[r²SCAN] In3AgY3Ge2 (P-62m): stiffness matrix element C11 = 111 GPa, stiffness matrix element C12 = 60.3 GPa, stiffness matrix element C13 = 53.2 GPa, stiffness matrix element C33 = 132 GPa, stiffness matrix element C44 = 45.2 GPa
[r2SCAN+rVV10] C15H11N3O3 (Cc): stiffness matrix element C44 = 7.8 GPa, stiffness matrix element C55 = 13.2 GPa, stiffness matrix element C66 = 3.7 GPa, stiffness matrix element C15 = -17.4 GPa, stiffness matrix element C25 = 2.2 GPa, stiffness matrix element C35 = -5.1 GPa
[r²SCAN] ZnRh3La4 (Pmm2): stiffness matrix element C11 = 93.9 GPa, stiffness matrix element C12 = 57.2 GPa, stiffness matrix element C13 = 56.0 GPa, stiffness matrix element C22 = 74.2 GPa, stiffness matrix element C23 = 63.2 GPa, stiffness matrix element C33 = 71.8 GPa
[r²SCAN] Ca6PN2 (C2/m): stiffness matrix element C44 = 40.0 GPa, stiffness matrix element C55 = 29.7 GPa, stiffness matrix element C66 = 32.8 GPa, stiffness matrix element C15 = 10.6 GPa, stiffness matrix element C25 = -2.3 GPa, stiffness matrix element C35 = -14.1 GPa